| Crystal | Space group | experimental value | Method | Remark | Static k value |
|---|---|---|---|---|---|
| Ba2Cd2As3 | C2/m | - | r²SCAN and r²SCAN+rVV10 | - | 20 |
| BaNi2Sn2O7 | I4/mmm | - | r²SCAN+U and HSE06 | - | 15 |
| SiOF2 | Pbcm | - | r²SCAN and r²SCAN+rVV10 | - | 3 |
| BaBi2O6 | Fddd | - | DFT-r2SCAN | - | 12 |
| RbLi(NH2)2 | Pnma | - | r²SCAN and r²SCAN+rVV10 | - | 8 |
| Ba2SiTe2S2 | P21/m | - | r²SCAN and r²SCAN+rVV10 | - | 11 |
| KPuO2(CO3) | P63/mmc | - | r²SCAN and HSE06 | - | 6 |
| Ba2EuTaO6 | R-3 | Ba2EuTaO6 (phase not stated): static permittivity 38.8 (ceramic, microwave frequency) | r²SCAN and HSE06 | - | 37 |
| NaAlTe2 | I4/mcm | - | r²SCAN and r²SCAN+rVV10 | - | 14 |
| AgTa2F12 | P-1 | - | r²SCAN+rVV10 and HSE06 | - | 6 |
| Sc2WO6 | P321 | - | DFT-r2SCAN | - | 28 |
| Pb2(HF2)(PF6)F2 | P-1 | - | r²SCAN and r²SCAN+rVV10 | - | 13 |
| ZnGa2Se3S | P1 | - | DFT-r2SCAN | - | 10 |
| Ba(VO)2(PO4)2 | P21/c | - | r²SCAN+U and HSE06 | - | 9 |
| SmOCl | P4/nmm | - | DFT-r2SCAN | - | 14 |
| Ba2LaInSe5 | Cmc21 | - | r²SCAN and r²SCAN+rVV10 | - | 13 |
| LuMn2O5 | Pbam | - | r²SCAN+U and HSE06 | - | 14 |
| Ca3TeS2 | P-3m1 | - | r²SCAN and r²SCAN+rVV10 | - | 11 |
| LaInS3 | Pnma | - | DFT-r2SCAN | - | 24 |
| Ba3TeO6 | P21/c | - | DFT-r2SCAN | - | 16 |
| La3MgAlSe7 | P63 | - | r²SCAN and r²SCAN+rVV10 | - | 17 |
| Cu3GeO4 | Pmn21 | - | PBEsol+U | - | 14 |
| LaV3O9 | P21/m | - | DFT-r2SCAN | - | 14 |
| Ba2MnSe3 | Pnma | - | r²SCAN+rVV10 and HSE06 | - | 11 |
| Na2ZnSi2O6 | Fdd2 | - | DFT-r2SCAN | - | 6 |
| RuGe4P4 | P1 | - | DFT-r2SCAN | - | 18 |
| MgCoSnO4 | Imma | - | r²SCAN+U and HSE06 | - | 9 |
| SrAgF6 | P-1 | - | r²SCAN and HSE06 | - | 10 |
| K5AuP2 | P63/mmc | - | r²SCAN and r²SCAN+rVV10 | has imaginary modes | 12 |
| BP | R-3m | BP (phase not stated): static permittivity 11 (zero frequency) | DFT-r2SCAN | - | 10 |
| NaMnVO4 | Pnma | - | r²SCAN+U and HSE06 | - | 16 |
| Ba2SmInSe5 | Cmc21 | - | r²SCAN and r²SCAN+rVV10 | - | 13 |